Calculated properties

Compound & Case & Method & d$_{min}$(O_ads-Cu_surf) [Å] \\
\hline
Zr(OiPr)4 adsorbed on bare Cu(111) & 0.67 intact molecules per nm² & rev-vdW-DF2 & 2.20 \\